First-principles data

LiSb3O8 (space group No. 14), palladium at the lithium position, 1 of 4 replaced by PBEsol (remark: doubtful: the moment doesn't fit the electron count, so bands are partly filled on this k-mesh) -> total magnetic moment per cell 1.78 μ_B, largest local magnetic moment (spin contribution) 1.161 μ_B
ScSb3Se6 (space group Cm), neutral Sb vacancy (site 1 of 3), 30-atom cell by rVV10 (remark: doubtful: the moment doesn't fit the electron count, so bands are partly filled on this k-mesh) -> total magnetic moment per cell 0.533 μ_B, largest local magnetic moment (spin contribution) 0.047 μ_B
Al2S2Se (space group I41md), neutral Al vacancy, 40-atom cell by LDA -> total magnetic moment per cell 1.001 μ_B, largest local magnetic moment (spin contribution) 0.265 μ_B
YCoC (space group No. 131), nitrogen at the carbon position, 1 of 8 replaced by r2SCAN (remark: doubtful) -> total magnetic moment per cell 9.687 μ_B